formula; space group; system; functional; remark; work function [eV]; expt.
zirconium titanium silicide ZrTiSi₄; F222; (110)-oriented surface, t_film = 8.6 Å; GGA-PBE; -; 4.0; -
titanium sulfide TiS₂; P-3m1; isolated sheet, 4L; DFT-LDA; -; 6.1; -
copper oxide CuO; P4₂/mmc; (101)-oriented surface, t_film = 5.0 Å; r²SCAN; -; 5.7; CuO (tenorite, C2/c): work function = 5.3 eV
AgCuZn₂ intermetallic; P4/mmm; (110)-oriented surface, t_film = 6.4 Å; WC; -; 4.4; -
BeNi intermetallic; Pm-3m; (110)-oriented surface, t_film = 3.7 Å; r²SCAN+rVV10; -; 5.1; -
GeBi₂Te₄; -; Bi_Ge[0] in a sheet, in-plane strain ε_xx = ε_yy = +1%, 28 atoms per cell; r²SCAN; doubtful; 4.4; -
(100)-oriented rutile VO₂ surface; -; t_film = 9.1 Å; PW91; -; 5.7; VO2 (P21/c): work function = 4.81 eV
zirconium tin telluride ZrSnTe₁₀; -; isolated sheet; GGA-PBE; doubtful; 5.0; -
(0001)-oriented hcp Zn surface; P6₃/mmc; t_film = 7.2 Å; GGA-PBE; -; 4.3; work function = 4.26 eV ((0001) face, photoelectric)
Hf₂N₂IBr; -; Se_Br in a sheet, 1/4 substitution; revPBE; doubtful; 6.1; -
TiNbO4; -; (010) film, about 10 Å thick ({110} on the underlying tetragonal axes), with Se for the outermost O; DFT-LDA; -; 4.8; -
Mg₃Au intermetallic; P6₃/mmc; (0001)-oriented surface, t_film = 12.9 Å; DFT-LDA; -; 3.5; -